Simulation summary

GaAl4N5 (space group I-4), (100) surface, 13.9 Å film
functional: DFT-r2SCAN
electron affinity χ: 4.73 eV

Ta4W (space group I4/m), (100) surface, 10.9 Å film
functional: GAM
work function: 3.99 eV

Ni3PdPt2 (space group P3m1, no. 156), (11-20) facet, 4.0 Å thick
functional: WC
work function: 4.76 eV

Cr3GaN (space group R-3m), Cd substituting for Ga, 1 in 7
functional: DFT (LDA)
average DOS within approximately ±0.4 eV of the Fermi level: 1.102 states/eV per atom

Na2ThP2 (space group P-3m1)
functional: DFT-r2SCAN
remark: doubtful
hole eff. mass (directional harmonic avg.): 1.165 mₑ

Ag5F6 (space group C2/m), (010) surface, 4.9 Å film
functional: DFT-HSE06
average DOS within approximately ±0.2 eV of the Fermi level: 0.500 states/eV per atom

In4Te2SeS (space group R3m), Cl substituting for Te (site 2 of 2), 1 in 8
functional: v2-sregTM
remark: doubtful
calculated maximum gap around the Fermi energy: 0.454 eV

Ca2I6Mn, Co-on-Mn substitution (Co_Mn) in a sheet, 1/4 substitution
functional: r²SCAN+rVV10
calculated maximum gap around the Fermi energy: 1.498 eV
calculated HOMO-LUMO gap: 1.498 eV

Ta4ZnGaC2 (space group P-6m2), Ge substituting for Ga, 1 in 4
functional: DFT-HSE06
average DOS within approximately ±0.4 eV of the Fermi level: 0.302 states/eV per atom

S4Se2Sn3 (space group P-1, no. 2), free-standing 2D crystal, 1-layer slab
functional: r²SCAN+D3(BJ)
cleavage energy Ecl: 0.28 J/m2

CdHg4SSe4 (space group Imm2, no. 44), (010) facet, 8.6 Å thick
functional: DFT-HSE06
remark: doubtful: it includes the strain energy of another functional's geometry
E_surf: 0.18 J/m2

Pt5NiGeSi2 (space group Amm2), (010) surface, 17.3 Å film
functional: r²SCAN+rVV10
work function: 5.22 eV

CrTa4W (space group P4/mmm, no. 123), (110) facet, 9.0 Å thick
functional: DFT-r2SCAN
E_surf: 2.76 J/m2

Al7GaN8 (space group Fmm2, no. 42), neutral N vacancy defect (Vac_N) (site 2 of 5), periodic cell with 64 atoms
functional: PBEsol+D3(BJ)
cell spin magnetic moment: 0.999 μ_B
largest local magnetic moment (spin contribution): 0.135 μ_B

CaMgF4, (001) film, about 8 Å thick (on the ordered crystal's own axes)
functional: DFT (LDA)
electron affinity χ: 1.86 eV

Mg2Pb2S3Se (space group Pm, no. 6)
functional: r²SCAN+rVV10
calculated maximum gap around the Fermi energy: 1.010 eV
calculated HOMO-LUMO gap: 1.010 eV